r2SCAN+rVV10 run on β-Si3N4(0001) with surface densities of 6.0 nm⁻² for NH2 and 6.0 nm⁻² for NH, band of the symmetric N-H stretch of NH2 bonded to Hf (the higher in wavenumber of 2 such; one mode per cell) at the reacting site before the step N-HfCl(NH2)2* + NH3 → N-Hf(NH2)3* + HCl (earlier: HfCl4 binds at N-H and loses Cl as HCl, then NH3 replaces the grafted group's Cl with NH2, releasing HCl (twice)), supercell cross-section 1.5 nm² (remark: such values missed their lab check in r2SCAN+rVV10) finished: harmonic vibrational frequency = 3490 cm⁻¹, fundamental frequency in the Morse oscillator model = 3331 cm⁻¹, harmonic vibrational frequency upon H-to-D isotopic substitution = 2524 cm⁻¹
HSE06-D3(BJ)//r2SCAN+rVV10 run on (001)-(2×1) surface of Si, clean away from the reaction site, reaction SiH2Cl* → SiH2* + Cl* (decomposition of an adsorbed fragment; the group's Cl moves to a surface Si atom that is three or more bonds from its site, and its Si atom bonds to a surface Si atom that is two bonds from its site) at the two atoms of one dimer (Ge-SiH2Cl and Ge-Cl), periodic surface cell, 2.36 nm² (remark: r2SCAN+rVV10 missed its lab check on barriers; a state with two lone dangling bonds may have a lower, spin-polarized form; the reference surface relaxed to a lower form) finished: forward activation energy = 0.52 eV, energy barrier of the reverse step = 1.06 eV
transition-state theory on HSE06-D3(BJ)//r2SCAN+rVV10 run on (001)-(2×1) surface of Ge, clean away from the reaction site, reaction SiHCl2* → SiHCl* + Cl* (decomposition of an adsorbed fragment; the group's Cl moves to a surface Ge atom that is three or more bonds from its site, and its Si atom bonds to a surface Ge atom that is two bonds from its site) at the two atoms of one dimer (Ge-SiHCl2 and Ge-H), periodic surface cell, 2.56 nm² (remark: r2SCAN+rVV10 missed its lab check on barriers; a state with two lone dangling bonds may have a lower, spin-polarized form; the reference surface relaxed to a lower form) finished: log10 of k in 1/s for the activated step at a temperature of 300 °C = 1.9, log10 of k in 1/s for the activated step at a temperature of 400 °C = 3.5, log10 of k in 1/s for the activated step at a temperature of 500 °C = 4.7
CCSD(T) with measured sublimation enthalpies and rev-vdW-DF2's formation energy of the solid run on the reaction MoO2Br2(g) + 3/2 Si2Cl6(g) + 13/2 H2(g) → MoSi2(s) + SiBr2(g) + 9 HCl(g) + 2 H2O(g) finished: reaction enthalpy at 298 K = 4.40 eV
RPBE//r2SCAN+rVV10 run on ScF3(100), fivefold site, reaction Sc* + 3 F* + 2 PEt3(g) → Sc vacancy + ScF3(PEt3)2(g) at a top Sc atom (originally bonded to 5 F), 1.62 nm^2 surface supercell (remark: not checked against measurements; includes a rearrangement of the surface; the vacancy's form may be peculiar to r2SCAN+rVV10) finished: total reaction energy per atom removed = 3.08 eV
RPBE//r2SCAN+rVV10 run on OH-terminated amorphous SiO2 (4.1 OH nm⁻²), reaction (O)2Zr(NMe2)2* + H2O → (O)2Zr(NMe2)(OH)* + HNMe2 (co-reactant's ligand exchange; following O-H* + Zr(NMe2)4 → O-Zr(NMe2)3* + HNMe2 and then O-H* + O-Zr(NMe2)3* → (O)2Zr(NMe2)2* + HNMe2; the grafted Zr is bonded to two O and one OH of the surface), slab area 1.45 nm² per cell (remark: r2SCAN+rVV10 missed its lab check on barriers; a barrierless path may exist; one patch of a glass that a learned potential made) finished: Ea (from the adsorbed state) = 0.77 eV, energy of the activated complex with the isolated reactants taken as zero = 0.32 eV, Ea,rev (from adsorbed products) = 1.72 eV, overall energy barrier including desorption (largest rise from any state to a subsequent one) = 0.77 eV
PBEsol ΔSCF on r2SCAN+rVV10 geometries run on bare Ta(110), Si atom (in H3NSi3; bonded to H, N and Si, and to 3 Ta of the surface; one of 2 alike) of reacted trisilylamine (split into H3NSi3 (on Ta) and 6 × H (on Ta)), coverage 0.81 per nm² (remark: not checked against measurements; other products may be lower) finished: Si 2p3/2 CLS (reference: Si bonded to 3 H and N in SiH3(NSi2H6) gas, WF of the adsorbate-free surface added) = -2.39 eV
optB88-vdW//rev-vdW-DF2 run on loss of one H atom from adsorbed NH3 to the Ru(0001) surface, leaving NH2* and H*, at a C2H5 precoverage of 5.9 per nm², cell cross-section 1.02 nm^2 (remark: the same calculation in rev-vdW-DF2 missed its lab check on clean surfaces' barriers) finished: reaction barrier measured from the adsorbed reactant = 1.18 eV, Ea,rev (from separately adsorbed products) = 1.35 eV, transition-state energy relative to the gas-phase reactant = 0.71 eV, transition-state energy relative to that on the clean surface, both referenced to the gas phase = 0.61 eV